According to MACE-MPA-0 (machine-learned potential), the P$_\text{C}$ defect in CrHfCN (space group P4/mmm) (1-in-8 replacement) has an energy of substitution of 1.6 eV.
According to PET-OMat-S (machine-learned potential), Y3Al (space group Pm-3m) has a ΔE$_{f}$ of -0.2 eV atom⁻¹.
At the r²SCAN+D4 level, CdIn$_{7}$Se$_{8}$ (space group Pm) (middle impurity pair) shows an E$_{int}$ of the pair (< 0 for attraction) of 0.129 eV.
At the PBEsol+SOC level, Fe$_{5}$Co$_{6}$Si(001) surface (space group Immm) (t$_{film}$ = 5.9 Å) shows an electron work function of 5.0 eV.
According to GGA-PBEsol, Pd$_{4}$Ag$_{3}$Ga(100) surface (space group I4/mmm) (t$_{film}$ = 4.2 Å) has a surface energy γ of 1.4 J/m².
According to DFT-LDA, the neutral V$_\text{Zr}$ defect in ZrCu$_{2}$Zn (space group Fm-3m) (32-atom simulation cell) has an average DOS within approximately ±0.4 eV of the Fermi level of 0.524 states/eV per atom.
According to GGA-PBEsol, a slab cut parallel to the (10-10) plane of Sc$_{6}$MnAs$_{2}$ (around 12 Å in thickness, indices relative to the ordered structure's axes, outermost Sc exchanged for La) has a calculated band gap of 0.0 eV.
At the r²SCAN level, EuF$_{3}$(010) surface (space group Pnma) (t$_{film}$ = 10.5 Å) shows a VBM depth below vacuum of 8.5 eV.
According to GGA-PBEsol, Ti$_{2}$MnFe (space group Fm-3m) has a ΔE$_{f}$ of -0.4 eV atom⁻¹.
According to r²SCAN+rVV10, the Cu$_\text{Zn}$ defect (site 3 of 3) in Zn$_{5}$S$_{2}$Se$_{3}$ (space group Cm) (1-in-15 replacement) (remark: doubtful) has a total spin moment per cell of 0.447 Bohr magnetons and a highest spin magnetic moment among all atomic sites of 0.151 Bohr magnetons.
According to HISS, Ag$_{3}$Zn$_{3}$Ga$_{2}$ (space group C2/m) has an average DOS within approximately ±0.2 eV of the Fermi level of 0.225 states/eV per atom.
At the r²SCAN+D4 level, the neutral V$_\text{Ga}$ defect (5-fold site) in Sr$_{2}$Au$_{4}$Ga$_{3}$Al (space group P-4m2) (30-atom simulation cell) shows an average DOS within approximately ±0.4 eV of the Fermi level of 0.425 states/eV per atom.